First-principles data

amorphous Al₂O₃ with 7.2×10¹⁴ OH/cm², reaction [CH3S]* + MoCl5 → Cl* + [CH3S]MoCl4 at a full inhibitor layer of methanethiol (bound by MeSH + OH* → CH3S* + H2O; 4.5 per nm²), less one molecule per cell,, 1.11 nm² cell, gas at 10 Pa | transition-state theory on optB88-vdW//r2SCAN+rVV10 (remark: not checked against measurements; an unconfirmed saddle; one patch of a glass that a learned potential made; the slab has a lower form; with estimated vibrations) | Arrhenius activation energy referenced to the adsorbed state at 400 °C 0.43 eV | decadic logarithm of the rate coefficient in s⁻¹ for reaction out of the adsorbed state at 400 °C 10.0 | decadic logarithm of the reverse reaction rate constant, k in s⁻¹, at 400 °C 9.5 | log10 of the reactive uptake coefficient at 400 °C 0.0
dehydrated amorphous SiO₂ with 1.4 free OH groups per nm² and strained, exposed Si atoms, reaction B2H6 → B2H5* + H* (in which further bonds part too, opening one of the surface's Si-O bonds), 1.45 nm² cell, gas at 10 Pa | transition-state theory on ωB97M-V//r2SCAN+rVV10 (remark: r2SCAN+rVV10 missed its lab check on sticking probabilities; one patch of a glass that a learned potential made; the slab has a lower form) | Arrhenius activation energy referenced to the adsorbed state at 250 °C 0.69 eV | decadic logarithm of the rate coefficient in s⁻¹ for reaction out of the adsorbed state at 250 °C 4.5 | log10 of the forward turnover frequency in s⁻¹ at 250 °C, neglecting the reverse reaction -2.3